Calculated properties

La-Cu-In compound LaCu10In (Pmmm), point defect V(Cu)^{0} (site 2 of 5), periodic cell with 24 atoms by PBEsol -> average DOS within approximately ±0.4 eV of the Fermi level 0.410 states/eV per atom
MgZn6Ga2 (Immm), neutral Ga interstitial, 27-atom cell by HSE06 -> average DOS within approximately ±0.4 eV of the Fermi level 0.253 states/eV per atom
C1 Hf1 N1 Zr1 (P3m1), point defect S(N) (site 1 of 3), 1 in every 9 substituted by r2SCAN -> average DOS within approximately ±0.4 eV of the Fermi level 0.227 states/eV per atom
CaMg2Cu2 (I4/mmm), neutral Cu interstitial, 25-atom cell by HSE12s -> average DOS within approximately ±0.4 eV of the Fermi level 0.391 states/eV per atom
Co3AgCu3 (I4mm), Mn substituting for Cu (next to 4 Co and 8 Cu), 1 in 15 by optB88-vdW -> average DOS within approximately ±0.4 eV of the Fermi level 0.811 states/eV per atom, electron spin polarization in an energy window around EF -56.89 %, net spin magnetization integrated over the cell 27.28 μ_B, maximum atom-resolved spin moment 3.261 μ_B
Hf2 Se1 Te5 Zr1 (P3m1), point defect Y(Hf) (next to 3 Se and 3 Te), dopant: Y, 25% by rVV10 -> average DOS within approximately ±0.4 eV of the Fermi level 0.328 states/eV per atom
1T-niobium diselenide, point defect Zr(Nb), dopant: Zr, 11.1% by vdW-DF -> average DOS within approximately ±0.4 eV of the Fermi level 0.558 states/eV per atom
HfCoGe (P-62c), Mn substituting for Co (next to 6 Ge and 3 Hf), 1 in 12 by r2SCAN (remark: doubtful: the cell isn't fully relaxed) -> average DOS within approximately ±0.4 eV of the Fermi level 0.307 states/eV per atom, electron spin polarization in an energy window around EF -4.70 %, net spin magnetization integrated over the cell 2.797 μ_B, maximum atom-resolved spin moment 1.614 μ_B